Computed values

- Zr2PS2 in R-3m: r2SCAN density 4.24 g/cm³, energy above the lowest-energy combination of other phases 30 meV per atom, cohesive energy per atom 5.80 eV atom⁻¹, DOS(EF) 0.35 per eV per atom
- La5HgTe4 in I4/m: r2SCAN+rVV10 density 6.94 g/cm³, energy above the lowest-energy combination of other phases -8 meV per atom, cohesive energy per atom 4.79 eV atom⁻¹, DOS(EF) 0.51 per eV per atom
- Zr2Ta3Ga2Ge2 in P21/c: r2SCAN density 10.66 g/cm³, cohesive energy per atom 6.05 eV atom⁻¹, DOS(EF) 0.371 per eV per atom
- PtGa in P213: r2SCAN density 14.76 g/cm³, energy above the lowest-energy combination of other phases 36 meV per atom, cohesive energy per atom 4.92 eV atom⁻¹, DOS(EF) 0.21 per eV per atom
- Ni7MnO16 in P-3m1: r2SCAN+U+rVV10 density 5.13 g/cm³, energy above the lowest-energy combination of other phases 164 meV per atom
- CrNi3Sb4 in P-3m1: r2SCAN density 8.19 g/cm³, energy above the lowest-energy combination of other phases 21 meV per atom, cohesive energy per atom 3.66 eV atom⁻¹, DOS(EF) 0.45 per eV per atom
- Nb7RhGa24 in P4/mmm: r2SCAN density 8.07 g/cm³, energy above the lowest-energy combination of other phases 50 meV per atom, cohesive energy per atom 4.02 eV atom⁻¹, DOS(EF) 0.25 per eV per atom
- Ag5Al in C2/m: r2SCAN density 9.28 g/cm³, energy above the lowest-energy combination of other phases 27 meV per atom, cohesive energy per atom 3.02 eV atom⁻¹, DOS(EF) 0.28 per eV per atom
- Pa2Ir6B in Fm-3m: PBEsol density 19.33 g/cm³, energy above the lowest-energy combination of other phases -15 meV per atom, DOS(EF) 0.48 per eV per atom
- thio-LISICON Li4GeS4: r2SCAN+rVV10 density 2.30 g/cm³, energy above the lowest-energy combination of other phases -22 meV per atom, cohesive energy per atom 3.75 eV atom⁻¹; vs lab value: density = 2.255 g/cm³ (orthorhombic, calculated from X-ray cell)
- hcp magnesium in P63/mmc: r2SCAN density 1.79 g/cm³, energy above the lowest-energy combination of other phases -1 meV per atom, cohesive energy per atom 1.71 eV atom⁻¹, DOS(EF) 0.37 per eV per atom; vs lab value: density = 1.74 g/cm³ (HCP, 298 K), cohesive energy = 1.53 eV per atom
- OsPt15B16 in Cm: r2SCAN density 14.73 g/cm³, energy above the lowest-energy combination of other phases 61 meV per atom, cohesive energy per atom 6.17 eV atom⁻¹, DOS(EF) 0.33 per eV per atom
- CsPtGe in P63/mmc: r2SCAN density 7.24 g/cm³, energy above the lowest-energy combination of other phases 133 meV per atom, cohesive energy per atom 3.75 eV atom⁻¹, DOS(EF) 0.68 per eV per atom
- Pb3Ge in P-4m2: r2SCAN+rVV10 density 7.98 g/cm³, energy above the lowest-energy combination of other phases 282 meV per atom, cohesive energy per atom 3.06 eV atom⁻¹, DOS(EF) 0.22 per eV per atom
- Sc3TiO6 in P21/m: r2SCAN density 4.32 g/cm³, energy above the lowest-energy combination of other phases 115 meV per atom, cohesive energy per atom 6.95 eV atom⁻¹
- LuSc2N3 in P-3m1: r2SCAN density 7.07 g/cm³, energy above the lowest-energy combination of other phases 20 meV per atom, cohesive energy per atom 6.58 eV atom⁻¹